Simulation summary

Sr6SnSiO2 (Fm-3m) | PBEsol+D3(BJ) (remark: doubtful: the cell and its end members may not have kept one structure) | energy relative to the composition-weighted average of Sr3SnO and Sr3SiO in their Pm-3m forms: 4.393 meV per atom